Si DB (back bonds: 2 Ge, 1 Si) near the HfO2/SiO2/Si0.75Ge0.25(001) interface (Si0.75Ge0.25 pseudomorphic to Si), 0.6 Å into the Si0.75Ge0.25 from interface 4, the lower (001) face of Si0.75Ge0.25 against SiO2, total charge 0, reaction: Si-H + NH3 → Si-NH2 + H2 by r²SCAN (remark: one path at one site in one model; the bonds that change differ from those named; an end point may not be fully relaxed; not checked against measurements) -> energy of the initial state relative to the neutral passivated site alone and NH3 in the gas 0.55 eV
near-interface Si dangling bond with three O neighbours in SiO2 on the polar 4H-SiC surfaces, 4.6 Å into the amorphous SiO2 from interface 1, the Si face, (0001), of 4H-SiC against SiO2, total charge 0, reaction: Si-H + NH3 → Si-NH2 + H2 by r²SCAN+rVV10 (remark: one path at one site in one model; an end point may not be fully relaxed; the path dips below its start; not checked against measurements) -> energy of the initial state relative to the neutral passivated site alone and NH3 in the gas -0.24 eV
near-interface Si dangling bond with three N back-bonds at Si3N4 on both polar faces of GaN, 1.0 Å into the amorphous Si3N4 from interface 2, the N face, (000-1), of GaN against Si3N4, total charge 0, reaction: Si-H + NH3 → Si-NH2 + H2 by r²SCAN (remark: one path at one site in one model; not checked against measurements) -> energy of the initial state relative to the neutral passivated site alone and NH3 in the gas 0.19 eV, energy of the transition state relative to the neutral passivated site alone and NH3 in the gas 2.22 eV, energy of the final state relative to the neutral passivated site alone and NH3 in the gas 1.03 eV
threefold-coordinated Si atom (O_3≡Si•) near the interface of SiO2 on Si(001) (model 2), 2.6 Å into the amorphous SiO2 from interface 1, total charge 0, reaction: Si-H + NH3 → Si-NH2 + H2 by HISS (remark: one path at one site in one model; an end point may not be fully relaxed; not checked against measurements) -> energy of the initial state relative to the neutral passivated site alone and NH3 in the gas -0.01 eV, energy of the final state relative to the neutral passivated site alone and NH3 in the gas -0.23 eV